compound  system  theory  effective mass of electrons [mₑ]
h-BN  +1.12% shear deformation between [11-20] and [1-100]  PBE  0.52